Calculated properties

formula	symmetry	case	method	remark	result
gaseous Ni2(C8H20O4Sb)4	-	from the crystal with space group P-1, 1 formula unit per primitive cell	r2SCAN on an unrelaxed geometry taken from a crystal	-	energy of the S = 2 state relative to the broken-symmetry S = 0 state 1.0 kJ/mol; energy of the S = 1 state relative to the broken-symmetry S = 0 state 83 kJ/mol; energy of the S = 0 state relative to the broken-symmetry S = 0 state 340 kJ/mol; energy of the S = 3 state relative to the broken-symmetry S = 0 state 380 kJ/mol
pristine rutile GeO2(110) after adsorption of 3.7 HBr/nm²	-	periodic surface cell, 1.07 nm² in area	r2SCAN+rVV10	sensitive to the slab's thickness	shift of the vacuum level from the unmodified surface (against the potential deep in the slab) -0.27 eV
reaction Ru(cymene)(tmm)* + O* → Ru(cyclo[C(C(CH3)2)CHCHC(CH3)CHCH])(tmm)* + OH* on Ru(0001) precovered with 5.0 O per nm²	-	1.59 nm² cell, cymene: p-cymene, tmm: trimethylenemethane	harmonic transition-state theory on r2SCAN+rVV10//rev-vdW-DF2	the same calculation in rev-vdW-DF2 missed its lab check on clean surfaces' barriers; may be too fast, as any rise to the separated fragments isn't counted	log10 of the forward rate constant in s⁻¹ (200 °C, per site at unit coverages) -2.9; log10 of the forward rate constant in s⁻¹ (300 °C, per site at unit coverages) 0.2; log10 of the forward rate constant in s⁻¹ (400 °C, per site at unit coverages) 2.4
GaP	F-43m	cleavage on the (111) plane, cut between atomic planes 2.36 Å apart, with Ga outermost on one side and P on the other	PBEsol on rescaled r2SCAN geometries	not checked against measurements	peak traction (in rigid separation, estimated at r2SCAN's peak opening) 19.8 GPa
CdTe	F-43m	under isotropic tensile stress	HSE06 on r2SCAN geometries	past the first instability in r2SCAN; on a coarse k-mesh that may miss the band edges	band gap (at r2SCAN's highest stress) 0.28 eV
polar orthorhombic (Pca21) HfO2 with Ag on 6.25% of the cation sites and compensating vacancies on 4.69% of the O sites	-	stress-free, one quasi-random Hf30Ag2O61 cell	r2SCAN+rVV10	not checked against measurements	mean optical permittivity 4.72
amorphous TiB2 with one added Ag atom	-	starting positions at the largest voids, after relaxation, mean over sites	RPBE on r2SCAN geometries	not checked against measurements; a learned potential made the glass; the glass settled further at some sites	solution energy (against bulk Ag) 1.32 eV
wurtzite GaN	-	N-Fe pair (N_i–Fe_Ga), charge -1, spin 3/2, about Cs symmetry, nucleus: Fe with 5 N at 1.91 to 2.10 Å, part of the defect and with the most spin	PBEsol on HSE06 geometries	-	net spin on the atom (in its Voronoi cell) 2.659 electrons
t-phase ZrO2 (P42/nmc) with 6.25% Ba (cation-site basis) and 3.12% compensating O vacancies (O-site basis)	-	lattice-matched to the polar phase's (001) plane under 0% biaxial strain, own minimum-energy orientation, cation disorder from a single Zr30Ba2O62 SQS	HSE06 on r2SCAN+rVV10 geometries	the same calculation in r2SCAN+rVV10 missed its lab check; the tetragonal cell is distorted, and is tetragonal only on average	energy relative to the polar Pca21 film 33.4 meV per formula unit
bare Ag(111)	-	ordered monolayer of the sulfonic acid C8H18O3S (R-SO3H → RSO3* + ½ H2, R = octyl), 3.97 molecules per nm², 2 per cell	r2SCAN+rVV10 on rev-vdW-DF2 geometries	this kind of calculation missed its lab check; such changes were mostly too negative	change in work function on coating -0.99 eV
zinc-blende GaAs	-	Ta interstitial (Ta_i), charge +2, spin 3/2, about Td symmetry, nucleus: As with 4 Ga at 2.37 to 2.47 Å, 5.05 Å from the atom with the most spin, mean of 4 alike	HSE	the isotropic part lacks core polarization; in a test radical the isotropic part was over 25% off the all-electron value	principal ⁷⁵As hyperfine value (smallest in size) 11.4 MHz; principal ⁷⁵As hyperfine value (middle in size) 11.4 MHz; principal ⁷⁵As hyperfine value (largest in size) 12.0 MHz
atomic chlorine incorporated interstitially just below the (100)-oriented Cu surface	-	areal chlorine concentration 1.7 nm⁻², lowest-energy configuration with the atom 2.15–4.3 Å below the surface	RPBE on rescaled rev-vdW-DF2 geometries	the same calculation in rev-vdW-DF2 missed its lab check on pure metals; metastable, as a structure with a displaced host atom lies over 1 eV lower	absorption energy (Cl taken from gaseous HCl minus ½ H2, negative if exothermic) 4.60 eV; energy relative to Cl on the surface 5.43 eV
4H-SiC	-	defect pair of a vanadium-on-Si substitution and a C-on-Si antisite, 4H polytype, charge -1, spin 1, on the quasi-cubic site of Si and the quasi-cubic site of Si, about C1 symmetry, nucleus: V with 4 C at 2.01 to 2.05 Å, part of the defect and with the most spin	DD-PBE0 on HSE06 geometries	-	net spin on the atom (in its Voronoi cell) 1.822 electrons
a-InGaZnO (In:Ga:Zn = 3:2:1)	-	Ga atom (bonded to 5 O; 3.37 Å from the defect) at interstitial H (charge -1; as H on metal; nearest metals In at 1.8 Å, In at 2.2 Å, Zn at 2.8 Å, In at 3.2 Å and Ga at 3.4 Å)	r²SCAN	such values missed their lab check; a learned potential made the glass; usually not the lowest form at this charge	quadrupole coupling C_Q of ⁷¹Ga 22.9 MHz; field-gradient asymmetry η 0.79
bare (111)-oriented aluminum surface	-	ordered monolayer of the thiol C6H6S (R-SH → RS* + ½ H2, R = phenyl), 3.63 molecules/nm², 1 per cell	rev-vdW-DF2	this kind of calculation missed its lab check	monolayer thickness (from the uncoated surface's top atom to the molecules', not counting H) 5.4 Å
α-cristobalite SiO2(101) with a single-silanol surface concentration of 4.9 × 10¹⁴ cm⁻²	-	reaction O-H* + Ti(C5Me5)(OMe)3 → O-Ti(C5Me5)(OMe)2* + MeOH (first ligand exchange), simulation box cross-sectional area: 1.63 nm2	r2SCAN+rVV10	-	highest occupied level of the slab (before the step, relative to vacuum) -8.31 eV; lowest unoccupied level of the slab (before the step, relative to vacuum) -1.60 eV; change in the cell's outward dipole (at the transition state, from the surface before the step) 0.60 e Å; Hirshfeld charge of the reacting H atom (at the transition state) 0.09 e